Calculated properties

Q: What does r2SCAN give for a (010)-oriented monoclinic Cd<sub>3</sub>HgS<sub>3</sub>Se surface (space group Cm) (8.4 Å slab)?
A: The surface formation energy is 0.33 J/m².

Task: estimate the PBEsol result for orthorhombic LiSb<sub>3</sub>O<sub>4</sub>Cl<sub>2</sub> (space group Amm2).
Answer: speed of sound (shear waves, polycrystal) 2.278 km s⁻¹ and elastic-constant Debye temperature T<sub>D</sub> 299.4 K

Q: What does LDA give for tetragonal VCo<sub>2</sub>Ga<sub>3</sub> (space group P4/mmm)?
A: The density of states N(E) averaged over approximately E<sub>F</sub> ± 0.4 eV is 0.680 states/eV per atom.

Task: estimate the HSE06 result for monoclinic RuPtO<sub>4</sub> (space group P2<sub>1</sub>/c).
Answer: density of states N(E) averaged over approximately E<sub>F</sub> ± 0.4 eV 0.096 states/eV per atom

Task: estimate the PBEsol result for a substitutional cadmium impurity at the zinc site (12-fold site) in cubic Ti<sub>3</sub>Zn<sub>3</sub>N (space group Fd-3m) (1-in-12 replacement).
Answer: density of states N(E) averaged over approximately E<sub>F</sub> ± 0.4 eV 0.716 states/eV per atom

Q: What does r²SCAN+D3(BJ) give for 1T-HfSe2 (space group P-3m1)?
A: The directionally averaged hole effective mass (harmonic mean) is 0.326 mₑ.

Q: What does r2SCAN give for monoclinic YMoN<sub>3</sub> (space group C2/c)?
A: The lowest photon energy hν with α ≥ 10 μm⁻¹ is 2.644 eV, the power reflection coefficient at 589 nm is 27.59 %, the index of refraction n for 589 nm light is 3.213, the k at 589 nm is 0.000, the index of refraction n for 193 nm light is 2.147 and the k at 193 nm is 1.638.

Q: What does r2SCAN give for Cd2SiGeP3As (space group P1)?
A: The atomic volume is 22.5 Å³/atom.